At the r2SCAN and r2SCAN+rVV10 level, HgC$_{4}$N$_{3}$H$_{5}$Cl$_{2}$ (P2$_{1}$/m, monoclinic) shows an ε(0) of 7.0.
Measurements on As2S3 (amorphous) find a static permittivity of 8.1 (1 kHz to 1 MHz). At the r2SCAN and r2SCAN+rVV10 level, anorpiment (arsenious sulfide) (P$\bar{1}$, triclinic) shows an ε(0) of 8.1.
When SrWO4 (I41/a) is measured, the static permittivity is 8.1 (scheelite, ceramic, microwave frequency). According to r2SCAN meta-GGA, scheelite strontium tungsten oxide (I4$_{1}$/a, tetragonal) has an ε(0) of 8.7.
At the r2SCAN and HSE06 level, Sr2Fe2OS2F2 (I4/mmm) shows an ε(0) of 16.1.
At the r2SCAN meta-GGA level, icosahedral boron arsenide (B$_{6}$As) shows an ε(0) of 7.8.
As measured, V2O5 (Pmmn) has a static permittivity of 13.84. At the r2SCAN and r2SCAN+rVV10 level, V$_{2}$O$_{5}$ (divanadium pentoxide) (Cmcm, orthorhombic) shows an ε(0) of 12.4.
Experimentally, TlInS2 (C2/c) has a static permittivity of 16 (single crystal, along c, approximate, weakly dependent on temperature and frequency). At the r2SCAN meta-GGA level, TlInS$_{2}$ (thallium indium sulfide) (R$\bar{3}$m, rhombohedral) shows an ε(0) of 40.3.
According to r2SCAN meta-GGA, SrPdF$_{6}$ (R$\bar{3}$, rhombohedral) has an ε(0) of 5.4.
According to r2SCAN meta-GGA, MgZn$_{3}$Se$_{4}$ (I$\bar{4}$2m, tetragonal) has an ε(0) of 8.7.
At the r2SCAN and r2SCAN+rVV10 level, P-copper tungsten sulfide shows an ε(0) of 6.1.
At the r2SCAN and r2SCAN+rVV10 level, Ba$_{3}$BiO$_{3}$Cl$_{3}$ (Pnma, orthorhombic) shows an ε(0) of 9.2.
At the r2SCAN and r2SCAN+rVV10 level, C2H4Ba2F2O6S2 (P21/c) shows an ε(0) of 6.8.
According to r2SCAN+U and HSE06, tetragonal bismuth cobaltate has an ε(0) of 43.4.
According to r2SCAN and r2SCAN+rVV10, Cu$_{2}$CrSe$_{4}$ (P$\bar{4}$2m, tetragonal) has an ε(0) of 10.3.
According to r2SCAN meta-GGA, monoclinic Cu$_{2}$SiS$_{3}$ (Cc, monoclinic) has an ε(0) of 9.7.
At the r2SCAN and r2SCAN+rVV10 level, Bi$_{2}$TeS$_{2}$ (R$\bar{3}$m, rhombohedral) shows an ε(0) of 79.2.
At the r2SCAN meta-GGA level, In$_{2}$Sn$_{2}$O$_{7}$ (Fd$\bar{3}$m, cubic) shows an ε(0) of 26.5.
At the r2SCAN meta-GGA level, Li$_{3}$AuS$_{2}$ (Ibam, orthorhombic) shows an ε(0) of 9.2.
According to r2SCAN+U and HSE06, Zn$_{2}$NiAsO$_{6}$ (C2/c, monoclinic) has an ε(0) of 11.5.
Experiment gives ZnS (F-43m) a static permittivity of 8.3 (sphalerite, mineral). According to r2SCAN meta-GGA, zinc-blende ZnS (F-43m) has an ε(0) of 8.5.
At the r2SCAN and r2SCAN+rVV10 level, Rb$_{2}$ZnCl$_{4}$ (rubidium zinc chloride) (Pnma, orthorhombic) shows an ε(0) of 8.4.
At the r2SCAN meta-GGA level, CuGaGeS$_{4}$ (I$\bar{4}$, tetragonal) shows an ε(0) of 9.6.
According to r2SCAN meta-GGA, SrHfTeO$_{6}$ (P$\bar{3}$1c, trigonal) has an ε(0) of 10.4.
At the r2SCAN meta-GGA level, YSb$_{3}$O$_{9}$ (Cmcm, orthorhombic) shows an ε(0) of 14.2.
According to r2SCAN meta-GGA, Ca$_{3}$P$_{4}$ (Fdd2, orthorhombic) has an ε(0) of 16.2.
Experiment gives CaSiO3 (wollastonite, P-1) a static permittivity of 6 (at 10 kHz). At the r2SCAN meta-GGA level, cubic monocalcium silicate perovskite (Pm$\bar{3}$m, cubic) shows an ε(0) of 19.9.
According to r2SCAN meta-GGA, KHC$_{4}$O$_{4}$Cl$_{2}$ (P1, triclinic) has an ε(0) of 5.7.
At the r2SCAN meta-GGA level, Sc2O2(SeO3) (P21/c) shows an ε(0) of 11.4.
According to r2SCAN+U and HSE06, SrCrSi4O10 (P4/ncc) has an ε(0) of 5.7.
At the r2SCAN meta-GGA level, Na$_{5}$Ho$_{4}$Si$_{4}$O$_{16}$F (I$\bar{4}$, tetragonal) shows an ε(0) of 11.3.
According to r2SCAN meta-GGA, Nd$_{3}$NS$_{3}$ (Pnma, orthorhombic) has an ε(0) of 18.8.
According to r2SCAN meta-GGA, orthorhombic dicalcium stannide has an ε(0) of 24.3.